DFT results

Compound; Case; Functional; Remark; Result
clean Ru(0001); "band of the N-C stretch of CH3 bonded to N (mixed with the N-C stretch of CH2 bonded to N and Ru; one mode per cell) at the reacting site after the step NMe2* → MeN=CH2* + H* (earlier: NMe2 is adsorbed alone), lateral cell size 1.0 nm²"; DFT-PBEsol; "not checked against measurements; the product may have lower forms"; integrated IR absorption intensity per cell, polarised along the surface normal 2.8 km/mol
freestanding anatase (I41/amd) TiO2 (101) slab with 6 cation layers; 2×1 lateral cell (39 Å²), no adsorbates, 1 substitutional Al at Ti sites and 1 H_i, dopants in the film centre; one-shot HSE06 on r2SCAN+rVV10 orbitals and geometries; not checked against measurements; solution energy (taking up corundum and H2O and giving off rutile TiO2) 0.296 eV per Al